Calculated properties

rev-vdW-DF2 run on MoSTe, sheet finished: mean 2D Young's modulus = 102.3 N/m
RPBE run on molybdenum ditelluride, atomically thin sheet finished: mean 2D Young's modulus = 70.47 N/m
LDA run on bismuth, atomically thin sheet finished: mean 2D Young's modulus = 29.14 N/m
GGA-PBE run on GST124, atomically thin sheet finished: mean 2D Young's modulus = 83.32 N/m
PET-OMat-S (machine-learned potential) run on InGaS3, atomically thin sheet finished: mean 2D Young's modulus = 83.15 N/m
SevenNet-0 (machine-learned potential) run on niobium diselenide, atomically thin sheet finished: mean 2D Young's modulus = 53.57 N/m
GGA-PBE run on silicon, atomically thin sheet finished: mean 2D Young's modulus = 70.10 N/m
PET-OMat-S (machine-learned potential) run on PbSiCS, sheet finished: mean 2D Young's modulus = 53.02 N/m
r²SCAN run on molybdenum diselenide, atomically thin sheet finished: mean 2D Young's modulus = 110.7 N/m
LDA run on SnNBr, atomically thin sheet finished: mean 2D Young's modulus = 118.9 N/m
GFN1-xTB (tight binding) run on MoSSe, atomically thin sheet finished: mean 2D Young's modulus = 36.01 N/m
PET-MAD-S 1.6+D3(BJ) (machine-learned potential) run on BiI3, sheet finished: mean 2D Young's modulus = 12.92 N/m
GGA-PBEsol run on titanium(IV) sulfide, atomically thin sheet finished: mean 2D Young's modulus = 81.07 N/m
GGA-PBEsol run on ordered In0.5Ga0.5S, atomically thin sheet finished: mean 2D Young's modulus = 66.86 N/m
GFN1-xTB (tight binding) run on cuprous chloride, atomically thin sheet finished: mean 2D Young's modulus = 28.11 N/m
optB88-vdW run on GeSe, sheet finished: mean 2D Young's modulus = 33.19 N/m